GGA-PBEsol gives Rh₈Cu (I4/mmm) a N(E) within ~0.2 eV of EF of 1.639 states/eV per atom.
MS-B86bl gives In₈Sn (I4/mmm) a N(E) within ~0.2 eV of EF of 0.440 states/eV per atom.
LDA predicts that VRu₃ (P6₃/mmc) has a N(E) within ~0.2 eV of EF of 1.364 states/eV per atom.
r2SCAN+SOC gives Ba₂Pt₆AlP (R-3m) a N(E) within ~0.2 eV of EF of 0.406 states/eV per atom.
GGA-PBEsol predicts that the (100) surface of tantalum monoboride (Cmcm) (film thickness 9.8 Å) has a N(E) within ~0.2 eV of EF of 0.518 states/eV per atom.
HSEsol predicts that the (110) surface of ordered Ba₀.₅Ca₀.₅Au (Fm-3m) (film thickness 10.7 Å) (remark: doubtful) has a N(E) within ~0.2 eV of EF of 0.446 states/eV per atom.
r2SCAN+SOC gives the (10-10) surface of Y₃PtGa₃Sn₂ (P-62m) (film thickness 18.8 Å) a N(E) within ~0.2 eV of EF of 0.358 states/eV per atom.
r2SCAN+rVV10 gives the (001) surface of Mg₂PdAu₈ (C2/m) (film thickness 6.2 Å) a N(E) within ~0.2 eV of EF of 0.338 states/eV per atom.
r²SCAN gives a (010)-oriented slab of CaAuZn₂ (approximately 10 Å thick, indexed in the ordered unit cell, with Mg on the outermost Ca sites) (remark: doubtful) a N(E) within ~0.2 eV of EF of 0.464 states/eV per atom.
r2SCAN+rVV10 gives the (100) surface of Ni₂HfGe₂ (P4/nmm) (film thickness 5.6 Å) a N(E) within ~0.2 eV of EF of 0.656 states/eV per atom.
optB88-vdW predicts that the (010) surface of Ge₆SiC (Cm) (film thickness 5.6 Å) has a N(E) within ~0.2 eV of EF of 0.332 states/eV per atom.
HSE gives the (001) surface of Ta2W (I4/mmm) (19.5 Å film) a N(E) within ~0.2 eV of EF of 0.625 states/eV per atom.
HSE gives the (010) surface of ordered Cs₀.₅K₀.₅PtO₂ (Amm2) (film thickness 5.1 Å) (remark: doubtful) a N(E) within ~0.2 eV of EF of 0.404 states/eV per atom.
HSE gives the (10-10) surface of Co₂NiGa₃ (P-3m1) (film thickness 7.0 Å) a N(E) within ~0.2 eV of EF of 0.259 states/eV per atom, a spin polarisation near the Fermi level of -7.41 % and a maximum local spin moment of 1.862 μB.
r2SCAN+SOC predicts that the (001) surface of Pd₄As (P-42₁c) (film thickness 5.7 Å) has a N(E) within ~0.2 eV of EF of 0.548 states/eV per atom.
HSE predicts that the (100) surface of Hf₂Ni₂Ga (P4/mbm) (film thickness 10.3 Å) has a N(E) within ~0.2 eV of EF of 0.615 states/eV per atom.
SOGGA gives the (101) surface of TaNb₂Si₂ (P4/mbm) (film thickness 12.3 Å) a N(E) within ~0.2 eV of EF of 0.606 states/eV per atom.
HSE12 predicts that the (001) surface of La₂Au₄Ag₃ (Fmmm) (film thickness 14.5 Å) (remark: doubtful) has a N(E) within ~0.2 eV of EF of 0.349 states/eV per atom.
vdW-DF3-opt2 predicts that the (10-10) surface of TiIrPt (P63/mmc) (11.3 Å film) has a N(E) within ~0.2 eV of EF of 0.624 states/eV per atom.
r2SCAN+D3(BJ) gives the (110) surface of CaInN (P4/nmm) (film thickness 10.2 Å) (remark: doubtful) a N(E) within ~0.2 eV of EF of 0.152 states/eV per atom.
GGA-PBEsol predicts that the (101) surface of Co₂ZnAl₃ (P4/mmm) (film thickness 8.2 Å) has a N(E) within ~0.2 eV of EF of 0.603 states/eV per atom, a spin polarisation near the Fermi level of -1.75 % and a maximum local spin moment of 0.606 μB.
r²SCAN gives the (10-11) surface of La₄Ga₂Al (R-3m) (film thickness 4.4 Å) a N(E) within ~0.2 eV of EF of 1.167 states/eV per atom.
r²SCAN predicts that a sheet of FeNiSe4 (C2/m) (2 layers) has a N(E) within ~0.2 eV of EF of 0.453 states/eV per atom, a spin polarisation near the Fermi level of -53.58 % and a maximum local spin moment of 1.975 μB.
r²SCAN gives the (100) surface of SrScPd₂Al (I-4m2) (film thickness 6.4 Å) a N(E) within ~0.2 eV of EF of 0.699 states/eV per atom.
rev-vdW-DF2 gives the (001) surface of Nb₂Pt₃ (Immm) (film thickness 21.2 Å) a N(E) within ~0.2 eV of EF of 0.895 states/eV per atom.
AM05 gives Ag₂Zn₃Ga₂ (C2/m) a N(E) within ~0.2 eV of EF of 0.285 states/eV per atom.
r²SCAN gives Ti₃TaRu₂ (P4/mmm) a N(E) within ~0.2 eV of EF of 0.635 states/eV per atom.
HSE12 gives the (100) surface of W₅Mo₇ (C2/m) (film thickness 20.0 Å) a N(E) within ~0.2 eV of EF of 0.397 states/eV per atom.
HSE gives the (101) surface of Y₅Ru₄Ga (P4/mmm) (film thickness 13.3 Å) (remark: doubtful) a N(E) within ~0.2 eV of EF of 0.432 states/eV per atom.
mTASK gives the (101) surface of Ca₄AuZn (P4/mmm) (film thickness 10.5 Å) a N(E) within ~0.2 eV of EF of 0.754 states/eV per atom.
HSE predicts that the (10-10) surface of MoNiAs (P-62m) (film thickness 10.3 Å) has a N(E) within ~0.2 eV of EF of 0.493 states/eV per atom.
LDA gives the (11-20) surface of BaMgAgGa (R3m) (film thickness 7.0 Å) a N(E) within ~0.2 eV of EF of 0.776 states/eV per atom.